Computed values

1. Re at the Σ13 (431)[-111] symmetric tilt grain boundary in bcc Mo, substituting on the most compressed Mo site, one solute atom per 1.01 nm²: r²SCAN (remark: this method missed its lab check) segregation energy from a substitutional site in bulk Mo (negative if bound) -0.36 eV
2. Mn at the Mo(001)/TiN(001) coincidence interface, one impurity atom per 0.79 nm², near-coincidence match of 8:9 surface cells, in-plane rotation 45°, misfit accommodated by straining TiN -0.7% and -0.7%: r²SCAN (remark: not checked against measurements; an idealized interface, with no sites tried inside the TiN) segregation energy from a substitutional site in bulk Mo (negative if bound) (most stable site) -1.18 eV